Calculated properties

1. LiYRuH6 [F-43m, #216]: r2SCAN shifted to the HSE06 gap long-wavelength refractive index 2.24, electronic contribution to the dielectric constant 5.00, RI at 589 nm 2.31, Vd 25, direct absorption edge (α = 1 μm⁻¹) 4.25 eV, calculated energy difference ΔE (absorption onset minus band gap) 0.20 eV
2. Nb3Mo4 [I4/mmm, #139]: r2SCAN meta-GGA ε2^inter(3 eV) 20, ε2^inter(5 eV) 20
3. ZrAs2O7 [Pnnm, #58]: r2SCAN shifted to the HSE06 gap direct absorption edge (α = 1 μm⁻¹) 6.13 eV, calculated energy difference ΔE (absorption onset minus band gap) 0.55 eV, direct absorption edge (α = 10 μm⁻¹) 6.85 eV, α at 589 nm (direct transitions only) 0.00 per μm, theoretical maximum power conversion efficiency of a 0.5 μm thick solar cell from direct absorption 0.0 %
4. Ra3Sb2S8 [P-3m1, #164]: r2SCAN+rVV10 mean Bader charge on radium atoms 1.59 e, mean Bader charge on antimony atoms 1.65 e, mean Bader charge on sulfur atoms -1.01 e